Q: What does HSE06@PBE give for A-type Y2O3 (space group P-3m1)?
A: The computed smallest direct gap is 6.077 eV.
Experiment gives Y2O3 (Ia-3) a band gap of 5.6 eV (approximate value).

Q: What does CHGNet 0.3.0 (machine-learned potential) give for Sc3NSe3 (space group No. 189)?
A: The volume is 20.2 Å³ per atom.

Q: What does revPBE give for SiGe (space group P63/mmc)?
A: The energy of formation is 0.37 eV per atom.

Task: estimate the GGA-PBE result for WNiSi4 (space group No. 12).
Answer: density 6.822 g/cm³, mean distance to the nearest neighbour 2.375 Å, lattice constant a 12.89 Å, lattice constant b 3.529 Å, lattice constant c 7.597 Å and β of the conventional cell 90.32 °

Task: estimate the SevenNet-0 (machine-learned potential) result for Y2ScAlO6 (space group P-6m2).
Answer: energy of formation -3.42 eV per atom

Q: What does GGA-PBEsol give for TaSi5Ge6 (space group No. 115) (at 4 GPa)?
A: The density of states within about 0.4 eV of the Fermi level is 0.322 states/eV per atom.

Q: What does PET-OMat-S (machine-learned potential) give for Fe4Co3Mn (space group No. 229)?
A: The shear modulus (Hill average) is 89.13 GPa, the Young's modulus (Hill average) is 232.1 GPa, the elastic constant C11 is 272.4 GPa, the elastic constant C12 is 156.8 GPa and the elastic constant C44 is 119.2 GPa.

Task: estimate the PET-OMat-S (machine-learned potential) result for GdFePt (space group No. 74) (+1.2% (001) biaxial strain).
Answer: energy relative to the unstrained cell 2.812 meV/atom and mean in-plane stress, positive in tension 2.051 GPa

Task: estimate the GGA-PBE result for ordered In0.5Ga0.5Sb0.5As0.5 (space group No. 25).
Answer: volume 29.8 Å³ per atom

Task: estimate the HSE06@PBE result for InGaO3 (space group No. 161) (+4.5% uniaxial deformation along [0001]).
Answer: computed band gap 3.11 eV
In experiments on unstrained InGaO3 (β-Ga2O3 type, C2/m), the band gap is 3.3 eV (approximate).

Task: estimate the PBE+D3 result for ZnSiN2 (space group No. 160).
Answer: hole mass (harmonic mean over directions) 0.559 m_e, shear modulus (Hill average) 88.33 GPa, Young's modulus (Hill average) 225.6 GPa, elastic constant C11 310.8 GPa and elastic constant C12 107.2 GPa

Task: estimate the GGA-PBEsol result for NiO (space group No. 166) (+2% strain along [11-20], no Poisson relaxation).
Answer: mean distance to the nearest neighbour 2.060 Å, shortest distance from Ni to its first shell of neighbours 2.060 Å and longest distance from Ni to its first shell of neighbours 2.081 Å

Q: What does vdW-DF-cx give for ordered Sc0.5Al0.5N (space group No. 166) (+1% (11-20) biaxial strain)?
A: The hole mass (harmonic mean over directions) is 0.490 m_e, the energy relative to the unstrained cell is 3.187 meV/atom and the mean in-plane stress, positive in tension is 5.107 GPa.

Task: estimate the GGA-PBEsol result for LiCo2GaO4 (space group No. 12) (at 4 GPa) (remark: doubtful).
Answer: density of states within about 0.2 eV of the Fermi level 0.112 states/eV per atom

Q: What does GGA-PBEsol give for L10 NiCu (+0.5% uniaxial deformation along [110])?
A: The volume is 10.8 Å³ per atom.

Q: What does revPBE give for Co3PdPt3 (space group No. 146) (in the unit cell of Co3PdNi3)?
A: The net moment is 0.93 μB per atom.